First-principles data

amorphous Si3N4 with 4.3×10¹⁴ cm⁻² NH2 and 4.3×10¹⁴ cm⁻² NH, reaction N-H* + HfCl4 → N-HfCl3* + HCl at a full inhibitor layer of acetylacetone (enol) (bound by Hacac + NH2* → C5H7O2* + NH3; 3.4 per nm²), slab cell with a surface area of 1.16 nm²; HSE06-D3(BJ)//r2SCAN+rVV10 (remark: not checked against measurements; its edge-sharing tetrahedra may be unusually reactive; one patch of a glass that a learned potential made; the slab has a lower form); net reaction energy with reactants and products at infinite separation 1.01 eV
gaseous WCl3Br⁺, doublet, cation of: bromotrichlorotungsten; ωB97X-D3(BJ); charge on the W atom from Hirshfeld population analysis (HPA) 0.62 e; partial charge per Cl atom (Hirshfeld) 0.08 e; charge on the Br atom from Hirshfeld population analysis (HPA) 0.15 e; spin population (Hirshfeld) of the tungsten atom 0.71; per-atom Cl Hirshfeld spin population 0.07; spin population (Hirshfeld) of the bromine atom 0.08
Ru(0001) with a quarter monolayer of atomic oxygen adsorbed at hcp hollows in a (2×2) arrangement, Cl atom (in Cl3MoO; bonded to Mo, and to Ru of the surface; one of 2 alike) of reacted MoOCl4 (split into Cl3MoO (on O and Ru) and Cl (on Ru)), at a coverage of 0.99/nm²; PBEsol ΔSCF on r2SCAN+rVV10 geometries (remark: its lab check passed, but had no case like this; other products may be lower); EB(Cl 2p3/2) (EF = 0, calibrated to one experimental line) 198.41 eV
tetragonal (P42/nmc) Hf0.5Zr0.5O2 with Ga on 3.12% of the cation sites and Ta on 3.12% of the cation sites, stress-free, one quasi-random Hf15Zr15GaTaO64 cell; r2SCAN+rVV10; effective coordination number (ECN) of Ga 4.0; d_mean(Ga), bond length 1.891 angstrom; effective coordination number (ECN) of Hf 6.5; d_mean(Hf), bond length 2.130 angstrom; effective coordination number (ECN) of Zr 6.5; d_mean(Zr), bond length 2.145 angstrom
an O vacancy with added NH near the interface of amorphous SiO2 on amorphous InGaZnO4 (model 2), 3.2 Å into the amorphous InGaZnO4 from interface 1; TASK (remark: one site in one model; shallow levels aren't counted; the passivant doesn't stay bonded at the defect); lowest-formation-energy charge state across the whole amorphous InGaZnO4 band gap 0.00 e
Nb5Pd4As4 in I4/m, r2SCAN structure; LAK + Boltzmann transport with a constant mean free path (remark: the same calculation in r2SCAN missed its lab check); apparent Hall density at T = 295 K based on the magnitude of the average RH 1.34 ×10²² cm⁻³; Hall mobility at 295 K normalized to a 1 nm mean free path 1.81 cm² V⁻¹ s⁻¹
gaseous SnClBr3⁺, doublet, cation of: tribromochlorotin; ωB97X-D3(BJ); charge on the Sn atom from Hirshfeld population analysis (HPA) 0.59 e; charge on the Cl atom from Hirshfeld population analysis (HPA) -0.02 e; minimum Hirshfeld atomic charge q(Br) 0.07 e; maximum Hirshfeld partial charge among the Br atoms 0.18 e; spin population (Hirshfeld) of the tin atom 0.01; spin population (Hirshfeld) of the chlorine atom 0.00
an isolated pair of neutral Co and Re atoms, lowest electronic state found, relative to the separate atoms; scalar-relativistic ωB97M-V (remark: not checked against measurements); energy relative to the separated atoms at R = 0.7 Å 710.5 eV; energy relative to the separated atoms at R = 0.8 Å 395.1 eV; energy relative to the separated atoms at R = 0.9 Å 227.3 eV
Nb cluster with 6 atoms on Cu(111), no chemical reaction with the support; RPBE (remark: the same calculation in r2SCAN+rVV10 missed its lab check; a larger cell may hold a lower, longer shape); energy of the heaped or upright form less the flat-lying form 0.31 eV
surface reaction SiHF3_ads → SiF3_ads + H_ads on single-crystal Mo(111); optB88-vdW//rev-vdW-DF2 (remark: the same calculation in rev-vdW-DF2 missed its lab check; it probably has a faster way to split; no saddle was found on the path); energy of the highest point on the proposed path relative to the adsorbed reactant 0.07 eV; top of the proposed energy profile, with the gas-phase reactant as the zero of energy -0.32 eV
Ca and Zr co-doped wurtzite AlN (8.33% and 8.33% of cation sites, respectively), (0001) film, 0% biaxial strain, one Al40Ca4Zr4N48 SQS; r2SCAN meta-GGA (remark: the same calculation in r2SCAN+rVV10 missed its lab check); electromechanical coupling factor kt² 8.9 %
the gas-phase reaction HN(CH3)2 + Si(CH3)(OSiH3)3 → CH4 + Si(OSiH3)3(N(CH3)2), second reactant: a molecular model of a methyl; surface modeled: a low-k organosilicate; r2SCAN-D4//ωB97X-D3(BJ) (remark: not checked against measurements); activation enthalpy at 298 K relative to the separated reactants on the singlet surface 159.1 kJ/mol
gas-phase reaction SiH2(NHtBu)2 + H2O → SiH2(NHtBu)(OH) + tBuNH2; CCSD(T)//PBE0-D3(BJ) (remark: not checked against measurements; the barrier from the reactants' complex may be much higher); ΔH‡ (298 K), one step, relative to separated reactants 75.7 kJ/mol
the gas-phase ion-pair formation e⁻ + Mo(NH2)4 → Mo(NH2)3⁺ + NH2⁻ + e⁻; r2SCAN-D4//ωB97X-D3(BJ) (remark: not checked against measurements); thermochemical threshold at 0 K 8.78 eV
gas-phase electron–MoFCl2 collision process yielding the MoCl2⁺ fragment ion, a neutral F atom and 2 free electrons; r2SCAN-D4//ωB97X-D3(BJ) (remark: not checked against measurements); thermochemical threshold at 0 K 13.82 eV
polar orthorhombic (Pca21) HfO2 with Ca on 6.25% of the cation sites and Mo on 6.25% of the cation sites, stress-free, one quasi-random Hf28Ca2Mo2O64 cell, uniform polarization reversal with the polar and spacer layers swapping roles; HSE06 on r2SCAN+rVV10 geometries (remark: not checked against measurements; may be too low, as this method's own top may lie elsewhere; another path to the same state is lower); energy barrier for polarization reversal 17.9 meV per formula unit
AlMe2Cl adsorbed on Co(0001), with a full layer of H in fcc hollows, adsorbed as the whole molecule, 1.19 per square nanometre; r2SCAN+rVV10 (remark: not checked against measurements; counts from the monomer, though the vapour can be largely dimers); E_slab+ads − E_slab − E_ads,free -0.59 eV
antipolar Pbca phase of HfO2 with Al substituted on 6.25% of the cation sites and 1.56% of the O sites vacant for charge compensation, on a (111) polar-phase template at -1% epitaxial strain, in its own energetically favored orientation, one Hf30Al2O63 quasirandom configuration; r2SCAN+rVV10; mean qB(Al) 2.60 e; mean qB(Hf) 2.72 e; mean qB(O) -1.38 e
Ni4B3 in C2/c, r2SCAN structure, axes b < a < c; r2SCAN + Boltzmann transport with a constant mean free path (remark: not checked against measurements); three-axis-averaged transverse orbital Δρ/ρ(0) at Bℓ = 100 T nm (ℓ the mean free path) 1.9 %; three-axis-averaged transverse orbital Δρ/ρ(0) at Bℓ = 1000 T nm (ℓ the mean free path) 47 %; orbital Δρ∥/ρ0 averaged over three axes at Bℓ = 100 T·nm 1.2 %; orbital Δρ∥/ρ0 averaged over three axes at Bℓ = 1000 T·nm 24 %
wz-Al0.75Sc0.25N with Hf and compensating vacancies on 6.25% and 2.08% of the cation lattice sites, respectively, (0001) film, -2% biaxial strain, one Al32Sc12Hf3N48 SQS; r2SCAN+rVV10 (remark: this method missed its lab check); electromechanical coupling factor kt² 14.5 %
gaseous formic acid (HCOOH), O atom (bonded to H and C), isolated molecule; HSE06 ΔSCF on r2SCAN+rVV10 geometries; O 1s core ionization energy (vacuum-level reference, calibrated using one measured peak) 540.75 eV; O 1s chemical shift referenced to the oxygen atom bonded to 2 H in the free H2O molecule 0.85 eV
gas-phase reaction AlH3(NMe3) → AlH2(NMe3) + H; a collision-limit estimate on ωB97M(2)//PBE0-D3(BJ) (remark: not checked against measurements); log10 of the upper-bound first-order rate constant (s⁻¹) in the high-pressure limit at 200 °C -24.0; log10 of the upper-bound first-order rate constant (s⁻¹) in the high-pressure limit at 300 °C -16.8; log10 of the upper-bound first-order rate constant (s⁻¹) in the high-pressure limit at 400 °C -11.7
gas-phase dissociation Al2Cl6⁻ (rearranged) → AlCl3⁻ + AlCl3; ωB97M-V//ωB97X-D3(BJ) (remark: not checked against measurements); E_diss at 0 K 1.48 eV
normal Si-Si bond close to the Si(001)/SiO2 interface in model 2, 1.9 Å inside Si, measured from interface 1, 2 O + 2 Si bonded; HSE06 hybrid DFT (remark: one site in one model; this method missed its lab check); disproportionation energy U_eff for 2 D^q → D^(q+1) + D^(q−1), q = +1 -1.18 eV
3C-SiC in No. 216, Si-site Mn, +1 charge state with 2 unpaired e⁻; DFT (PBEsol) (remark: from a small supercell, whose images affect the defect strongly); direction-independent on-site spring constant k of manganese 22.2 eV/Å²
a free-standing (110) film of 3 cation layers cut from α-PbO2-type (Pbcn) TiO2, indexed on a 4.5 × 5.5 × 4.9 Å cell, bare; r2SCAN+rVV10 (remark: not checked against measurements); effective coordination number (ECN) in cation layer 1 from the surface, top and bottom averaged 5.1; effective coordination number (ECN) in cation layer 2 from the surface, top and bottom averaged 5.8
process SiH2FCl(g) + e⁻ → SiH2F(g) + Cl⁺(g) + 2e⁻; PBE0-D3(BJ)//ωB97X-D3(BJ) (remark: not checked against measurements); thermochemical threshold at 0 K 17.76 eV
gaseous AsF3⁻, doublet, anion of: arsenic trifluoride; ωB97X-D3(BJ); charge on the As atom from Hirshfeld population analysis (HPA) 0.09 e; minimum Hirshfeld atomic charge q(F) -0.41 e; maximum Hirshfeld partial charge among the F atoms -0.27 e; spin population (Hirshfeld) of the arsenic atom 0.83; per-atom F Hirshfeld spin population 0.06
wurtzite GaN co-doped with Zn on 4.17% of cation sites and O on 4.17% of anion sites, zero stress, one Ga46Zn2N46O2 special quasirandom structure (SQS); r2SCAN meta-GGA (remark: not checked against measurements); unit-cell edge length a 3.187 angstrom; c-axis length 5.188 angstrom
a rearranged form of amorphous Al2O3 with OH, after adsorbing 0.9 HF per nm², 1.11 nm² cell; r2SCAN+rVV10 (remark: a rebuilt layer, which a real surface needn't reach; one patch of a glass that a learned potential made); pre-modification mean Bader charge of surface O that becomes bonded to 1 added H -1.71 e; mean net atomic charge (Bader) after modification, surface O with 1 added H neighbours -1.53 e; mean O–Al back-bond length before modification, for back bonds that stay intact, surface O bonded to 1 of the added H 1.959 angstrom; mean bond distance from surface O carrying 1 added H to its back-bonded Al neighbours, intact bonds, after modification 1.896 angstrom
amorphous SiO2 with 4.1 OH per nm², reaction [C2H3O2]* + Hf(MeCp)2Me2 → Me* + [C2H3O2]Hf(MeCp)2Me (Hf(MeCp)2Me2 = dimethylbis(methylcyclopentadienyl)hafnium) at a full inhibitor layer of acetic acid (bound by AcOH + OH* → C2H3O2* + H2O; 3.4 per nm²), 1.45 nm² cell, gas at 10 Pa; transition-state theory on optB88-vdW//r2SCAN+rVV10 (remark: not checked against measurements; one patch of a glass that a learned potential made; the separated products may be too high; the slab has a lower form; with estimated vibrations); Arrhenius activation energy for desorption of the gaseous product at 250 °C 1.36 eV; log10 k_des (k_des in s⁻¹) for the gaseous product at 250 °C 5.8
wurtzite AlN with Er on 50% of the cation sites, stress-free, one quasi-random Al24Er24N48 cell; r2SCAN+rVV10; average Born dynamical charge of Al transverse to the c axis 2.67 e; mean BEC of Al along c 2.76 e; average Born dynamical charge of Er transverse to the c axis 3.00 e; mean BEC of Er along c 3.31 e; average Born dynamical charge of N transverse to the c axis -2.83 e; mean BEC of N along c -3.04 e